Simulation summary

Sb3GaSe3STe2, 2D slab | LDA (remark: doubtful: it includes the strain energy of another functional's geometry) | ΔE_mix vs. isostructural 2D Sb3GaSe4Te2 and 2D Sb3GaS4Te2: -6.529 meV/atom